Simulation summary

| Compound | Symmetry | Theory | Result |
|---|---|---|---|
| TiSnS3 | Pnma | r2SCAN+rVV10 | Ti 3d orbital occupancy per atom 2.6; DOS-weighted average of E − E$_{VBM}$ over occupied Ti 3d states -3.27 eV; Sn 5s orbital occupancy per atom 1.8; DOS-weighted average of E − E$_{VBM}$ over occupied Sn 5s states -5.46 eV; Sn 5p orbital occupancy per atom 1.7; S 3p orbital occupancy per atom 4.6 |
| Mg5Au4Zn2 | C2/m | r2SCAN meta-GGA | perceptual lightness L* 87; CIE 1976 a* coordinate 0.00; color parameter b* -2; C*$_{ab}$ 2 |